DFT results

KCd4As3 in R-3m
functional: PBE
magnetization M: 0.00 μ_B/atom

CuTiBr6 in P-421m
functional: r²SCAN+rVV10
remark: the magnetic order is undecided
magnetization M: 0.12 μ_B/atom

K4As2O7 in C2/m
functional: PBE
magnetization M: 0.00 μ_B/atom

double perovskite Ba2CdWO6 in Fm-3m
functional: r²SCAN+U
magnetization M: 0.00 μ_B/atom

La4Co2Cu5Si8 in P-42m
functional: r2SCAN
magnetization M: 0.01 μ_B/atom

Fe3WN4 in Pm-3m
functional: r2SCAN
magnetization M: 0.00 μ_B/atom

BaHg2Sb2 in Pnma
functional: r2SCAN
magnetization M: 0.00 μ_B/atom

Ba2SrNb2O8 in P21
functional: r2SCAN
magnetization M: 0.00 μ_B/atom

1T-zirconium disulfide in P-3m1
functional: r²SCAN+rVV10
magnetization M: 0.00 μ_B/atom

CsRb4F5 in C2/m
functional: r2SCAN
magnetization M: 0.00 μ_B/atom

TlBiSeBr2 in P21/m
functional: rev-vdW-DF2
magnetization M: 0.00 μ_B/atom

V2Ni3Pt3 in R-3m
functional: r2SCAN
magnetization M: 0.06 μ_B/atom